r2SCAN+DMFT at 600 K with a fixed double counting gives CrB-type YCo (double counting: fixed, bands: r2scan, kelvin: 600) (remark: with mostly assumed scattering) a paramagnetic DMFT electronic thermal conductivity at 600 K of 14.9 W m-1 K-1.